First-principles data

Within DFT (LDA), wz-AlN with a cation-site B concentration of 4.17% (stress-free, one quasi-random Al46B2N48 cell, single domain) (remark: not checked against measurements) is found to have an elastic modulus C11 of 404 GPa, an elastic modulus C12 of 146 GPa, an elastic modulus C13 of 115 GPa, an elastic modulus C33 of 379 GPa and an elastic modulus C44 of 118 GPa.
the gas-phase dissociation Co(CO)(NO)(PH3) → Co(NO)(PH3) + CO was studied in r2SCAN-D4//ωB97X-D3(BJ) (remark: not checked against measurements), where its bond dissociation energy at 0 K equals 2.14 eV.
Within DFT-r2SCAN, vacancy-mediated Co diffusion in tantalum disilicide (P6₂22, #180) (on Si's site, paired with a vacancy of Si) is found to have a QTAIM (Bader) net atomic charge of Co at the saddle point of -0.03 e, a local magnetic moment on Co in the transition state of 1.70 Bohr magnetons, a defect relaxation volume in the saddle-point configuration of -0.8 Å^3, a d_min(Co-Si) at the TS of 2.52 Å and a d_min(Co-Ta) at the TS of 2.52 Å.
Within harmonic transition-state theory on r2SCAN+rVV10//rev-vdW-DF2, CHCHC(O)CHCC* + O* → CCHC(O)CHCC* + OH* on Rh(211) (remark: the same calculation in rev-vdW-DF2 missed its lab check on barriers; the slab's lower magnetic state isn't used) is found to have a log₁₀(k_1/s⁻¹), forward step, per site with θ = 1 for each adsorbed reactant, T = 200 °C of 0.0, a log₁₀(k_1/s⁻¹), forward step, per site with θ = 1 for each adsorbed reactant, T = 300 °C of 2.3, a log₁₀(k_1/s⁻¹), forward step, per site with θ = 1 for each adsorbed reactant, T = 400 °C of 3.9 and a base-10 logarithm of the per-site reverse rate constant in s⁻¹ at 300 °C and unit coverages of -0.8.
anatase TiO2 with 1 Be for Ti and 1 interstitial Be in 8 formula units (lowest arrangement found, stress-free, space group P1, the ideal anatase cell's axes a ≤ b, single domain at 0 K and fixed strain) was studied in DFT (LDA) (remark: the same calculation in r2SCAN+rVV10 missed its lab check; the cell is polar, so this may be a frozen ferroelectric's response), where its mean static dielectric constant ε_0 equals 39.4, its static κ along the a axis equals 46.3, its static dielectric constant along b equals 49.1 and its static relative permittivity along the c axis equals 22.7.
Within rev-vdW-DF2, SiHOCH(CH₂N(CH₃)₂)(CH₃) adsorbed on the mixed Ni/Si-terminated NiSi(111) surface (remark: this method missed its lab check; the surface itself rearranges) is found to have a formation energy relative to CH₄(g), NH₃(g), H₂O(g), SiH₄(g) and H₂(g) of 2.35 eV.
Within HSE06 on r2SCAN+rVV10 geometries, a cubic ZnO (110) slab model (rock salt, Fm-3m, 7 cation layers, no substrate) (bare) (remark: not checked against measurements; it may have no barrier to the lower form; only metastable; the k-mesh can miss a band edge) is found to have an E_vac − E_CBM(bulk) averaged over both faces of 3.53 eV.
an antipolar o-HfO₂ (100) film (Pbca, freestanding, 3 cation layers thick) (indexed on a 10.0 × 5.2 × 5.0 Å cell, bare) was studied in r2SCAN+rVV10 (remark: this method missed its lab check; it may have no barrier to the lower form; only metastable), where its cation layer 1–2 spacing change vs. bulk (layer 1 on the higher-E_vac side) equals -1.1 % and its cation layer 2–3 spacing change vs. bulk (layer 1 on the higher-E_vac side) equals -0.8 %.